DFT results

| Compound | Symmetry | Case | Functional | Remark | Result | experimental value |
|---|---|---|---|---|---|---|
| Nb₄VRu₅ | P4/mmm | - | DFT-r2SCAN | - | mass density 10.04 g/cm³; nearest-neighbor distance averaged over all atoms 2.673 Å; length of lattice vector a 3.017 Å; unit-cell edge length c 16.86 Å; ⟨dNN⟩ (Ru site, 12-fold coordination) 2.815 Å | - |
| Y₂BiC₂ | I4/mmm | - | DFT-r2SCAN | - | mass density 6.595 g/cm³; nearest-neighbor distance averaged over all atoms 2.597 Å; length of lattice vector a 3.637 Å; unit-cell edge length c 15.64 Å; ⟨dNN⟩ (C site, 4-fold coordination) 2.368 Å | - |
| Na₄Al₄As₃P | P1 | - | DFT-r2SCAN | - | mass density 2.759 g/cm³; nearest-neighbor distance averaged over all atoms 2.624 Å; length of lattice vector a 5.267 Å; b lattice parameter 7.685 Å; unit-cell edge length c 8.192 Å; ⟨dNN⟩ (Al site, 4-fold coordination) 2.542 Å | - |
| Zr₃Ru₄Ge₄ | Immm | - | DFT-r2SCAN | - | mass density 8.839 g/cm³; nearest-neighbor distance averaged over all atoms 2.557 Å; length of lattice vector a 3.933 Å; b lattice parameter 6.957 Å; unit-cell edge length c 13.30 Å; average first-shell bond length around the Zr site 2.922 Å | - |
| MnNi₈Cu₂ | C2/m | - | DFT-r2SCAN | - | mass density 9.014 g/cm³; nearest-neighbor distance averaged over all atoms 2.464 Å; length of lattice vector a 12.69 Å; b lattice parameter 3.522 Å; unit-cell edge length c 5.564 Å; lattice parameter β (conventional cell) 105.2 ° | - |
| La₂Ru₃Pd₄ | Fmmm | - | DFT-r2SCAN | - | mass density 10.13 g/cm³; nearest-neighbor distance averaged over all atoms 2.741 Å; length of lattice vector a 5.123 Å; b lattice parameter 9.310 Å; unit-cell edge length c 13.84 Å; ⟨dNN⟩ (Ru site, 8-fold coordination) 2.695 Å | - |
| Mn2Co3 | R-3m | - | DFT-r2SCAN | - | mass density 7.963 g/cm³; nearest-neighbor distance averaged over all atoms 2.428 Å; length of lattice vector a 4.064 Å; unit-cell edge length c 12.54 Å; ⟨dNN⟩ (Mn site, 8-fold coordination) 2.533 Å | - |
| Cr₈Al | C2/m | - | DFT-r2SCAN | - | mass density 7.088 g/cm³; nearest-neighbor distance averaged over all atoms 2.405 Å; length of lattice vector a 9.019 Å; b lattice parameter 8.566 Å; unit-cell edge length c 2.828 Å; lattice parameter β (conventional cell) 108.3 ° | - |
| W₂Pt₂Se₅Te₃ | P3m1 | - | rVV10 | - | mass density 8.777 g/cm³; nearest-neighbor distance averaged over all atoms 2.645 Å; length of lattice vector a 3.723 Å; unit-cell edge length c 24.20 Å; ⟨dNN⟩ (W site, 6-fold coordination) 2.713 Å | - |
| MgRh₄Al₃ | Cmmm | - | DFT-r2SCAN | - | mass density 7.961 g/cm³; nearest-neighbor distance averaged over all atoms 2.578 Å | - |
| Zr₃Pt₄Ge₄ | Immm | - | DFT-r2SCAN | - | mass density 11.79 g/cm³; nearest-neighbor distance averaged over all atoms 2.582 Å; length of lattice vector a 4.091 Å; b lattice parameter 6.919 Å; unit-cell edge length c 13.38 Å; ⟨dNN⟩ (Pt site, 10-fold coordination) 2.780 Å | - |
| Ba₃N₂ | C2/m | - | DFT-r2SCAN | - | mass density 5.078 g/cm³; nearest-neighbor distance averaged over all atoms 2.627 Å; length of lattice vector a 17.61 Å; b lattice parameter 4.016 Å; unit-cell edge length c 12.80 Å; lattice parameter β (conventional cell) 107.5 ° | Ba3N2 (phase not stated): density 4.783 g/cm³ (298 K) |
| Cd₅STe₄ | C2/m | - | DFT-r2SCAN | - | mass density 6.807 g/cm³; nearest-neighbor distance averaged over all atoms 2.860 Å; length of lattice vector a 14.16 Å; b lattice parameter 4.207 Å; unit-cell edge length c 10.43 Å; lattice parameter β (conventional cell) 119.8 ° | - |
| InVO₄ | I4₁/a | - | DFT-r2SCAN | - | mass density 5.781 g/cm³; nearest-neighbor distance averaged over all atoms 1.816 Å; length of lattice vector a 4.910 Å; unit-cell edge length c 10.95 Å; ⟨dNN⟩ (In site, 8-fold coordination) 2.285 Å | InVO4 (phase not stated): density 4.61 g/cm³ (crystalline phase) |
| In4NSb3 | I-42m | - | DFT-r2SCAN | - | mass density 6.013 g/cm³; nearest-neighbor distance averaged over all atoms 2.449 Å; length of lattice vector a 6.194 Å; unit-cell edge length c 12.07 Å; ⟨dNN⟩ (N site, 4-fold coordination) 2.214 Å | - |
| Sc₂O₃ | R3̄ | - | DFT-PBEsol | - | mass density 3.753 g/cm³; nearest-neighbor distance averaged over all atoms 2.055 Å; length of lattice vector a 5.371 Å; unit-cell edge length c 14.65 Å; smallest separation between any scandium atom and another atom 2.040 Å | Sc2O3 (Ia-3): density 3.864 g/cm³ (powder, given as specific gravity) |
| Mg₂CdZn₂O₅ | I4̄m2 | - | DFT-PBEsol | - | mass density 4.883 g/cm³; nearest-neighbor distance averaged over all atoms 1.998 Å; length of lattice vector a 3.300 Å; unit-cell edge length c 23.22 Å; ⟨dNN⟩ (O site, 4-fold coordination) 2.020 Å | - |
| CoAu₃ | I4/mmm | - | DFT-PBEsol | not the ground state | mass density 17.35 g/cm³; nearest-neighbor distance averaged over all atoms 2.791 Å; length of lattice vector a 3.993 Å; unit-cell edge length c 7.799 Å; ⟨dNN⟩ (Au site, 12-fold coordination) 2.802 Å | - |
| CoPt₃ | Pm3̄m | uniaxially strained by -1% along [001] | DFT-PBEsol | - | mass density 19.12 g/cm³; nearest-neighbor distance averaged over all atoms 2.699 Å; shortest Co–X distance (X in the first shell) 2.699 Å; maximum first-shell Co–neighbour separation r_max 2.717 Å; average Poisson strain 0.375 % | - |
| PtMo₂Se₂Te₄ | P6̄m2 | - | r2SCAN+rVV10 | - | mass density 7.679 g/cm³; nearest-neighbor distance averaged over all atoms 2.666 Å; length of lattice vector a 3.557 Å; unit-cell edge length c 20.82 Å; ⟨dNN⟩ (Pt site, 6-fold coordination) 2.545 Å | - |
| Pt₃Co₅Pd₂ | P3m1 | - | DFT-r2SCAN | - | mass density 13.57 g/cm³; nearest-neighbor distance averaged over all atoms 2.565 Å; length of lattice vector a 2.688 Å; unit-cell edge length c 21.38 Å; ⟨dNN⟩ (Pt site, 12-fold coordination) 2.707 Å | - |
| Fe₂PdAlC | P4/mmm | - | DFT-PBEsol | - | mass density 7.467 g/cm³; nearest-neighbor distance averaged over all atoms 2.056 Å; length of lattice vector a 3.724 Å; unit-cell edge length c 4.123 Å; ⟨dNN⟩ (Pd site, 2-fold coordination) 2.061 Å | - |
| NiPdSn₈ | C222 | - | DFT-r2SCAN | - | mass density 7.888 g/cm³; nearest-neighbor distance averaged over all atoms 2.720 Å; length of lattice vector a 6.371 Å; b lattice parameter 11.57 Å; unit-cell edge length c 6.368 Å; ⟨dNN⟩ (Pd site, 8-fold coordination) 2.808 Å | - |
| Fe7Ru3PdNi3 | P4mm | - | DFT-PBEsol | doubtful | mass density 9.927 g/cm³; nearest-neighbor distance averaged over all atoms 2.511 Å; length of lattice vector a 2.564 Å; unit-cell edge length c 24.86 Å; ⟨dNN⟩ (Ru site, 12-fold coordination) 2.562 Å | - |